Simulation summary

- beta-Si₃N₄, +1% (112̄0) biaxial strain: PBEsol relative change in the (112̄0) interplanar spacing -0.741 %
- Al₅InSb₆ (P31m, trigonal), -1% (0001) biaxial strain: LDA (remark: without LO-TO splitting) highest phonon wavenumber at q = 0 (without LO–TO splitting) 324 cm⁻¹
- Si₂CGe (P4̄m2, tetragonal): PBEsol volume 15.0 Å³/atom
- L12 Fe3Pt (Pm-3m), -2% uniaxial strain along [001]: PBEsol ρ 12.21 g/cm3, average distance from each atom to its closest neighbor 2.580 Å, shortest bond length from Pt to its first coordination sphere 2.580 Å, longest Pt bond length in the first coordination shell 2.619 Å, average strain perpendicular to the loading direction 1.018 %